DFT results

[NiF2(H2O)4] in aqueous solution (octahedrally coordinated, triplet spin state) was studied in ωB97M-V/SMD//B3LYP-D4 with no outer waters, where its intrinsic atomic orbital charge on Ni equals 1.42 e, its mean intrinsic atomic orbital charge per F ligand equals -0.86 e, its mean intrinsic atomic orbital charge per water ligand equals 0.07 e, its intrinsic atomic orbital charge on the most positive H equals 0.429 e and its spin population on Ni equals 1.79.